GAM predicts that a (001) slab of RbTiSe2 [C2/c, no. 15] (t_film = 5.5 Å) has a net moment of 0.25 μB per atom.

AM05 predicts that a neutral Pd vacancy in CoPdSi4 [R-3m] (24-atom cell, from the pure elements) (remark: doubtful: it includes the strain energy of another functional's geometry) has a defect formation energy of 2.52 eV.

r²SCAN+D3(BJ)-ATM gives a Br atom occupying a S lattice site in In2S2Te [I41md, no. 109] (1 out of 12) a computed widest gap near the Fermi level of 1.301 eV and a computed gap between filled and empty levels of 0.000 eV.

MACE-MPA-0 (machine-learned potential) predicts that a neutral In vacancy defect (6-fold site) in In3Sn3Se8 [R-3m, no. 166] (28-atom simulation cell, with respect to the elemental phases) has a defect formation energy of 1.42 eV.

SCAN gives a (11-20) slab of RbBrF6 [R-3m, no. 166] (t_film = 11.7 Å) a computed smallest direct gap of 4.287 eV.

OFR2 gives neutral Ni on the Cu site (14-fold site) in YNi4Cu8 [C2/m, no. 12] (simulation box of 26 atoms) a density of states within about 0.4 eV of the Fermi level of 0.677 states/eV per atom.

r²SCAN predicts that NbGe2 [P3212] has a lattice constant a of 4.980 Å and a lattice constant c of 6.775 Å.

PET-OMat-S+D3(BJ) (machine-learned potential) predicts that Hf4TeS3H4Br4 [R3m, no. 160] has a bulk modulus of 43 GPa.